Simulation summary

According to DFT (PBEsol), Y6Co4NiPd (I4/mmm) has an electronic DOS in a window of about ±0.4 eV centered on the Fermi energy of 0.617 states/eV per atom, a spin polarization around the Fermi energy of -5.19 %, a GH of 43.03 GPa, a modulus of elasticity (Hill average) of 112.1 GPa, a maximum zone-centre vibrational frequency of the computational cell of 201.5 cm-1 and a largest atomic spin magnetic moment of 0.719 μB. According to DFT (PBEsol), Tm2In (P63/mmc) has an electronic DOS in a window of about ±0.4 eV centered on the Fermi energy of 5.053 states/eV per atom, a spin polarization around the Fermi energy of -85.72 % and a largest atomic spin magnetic moment of 1.357 μB.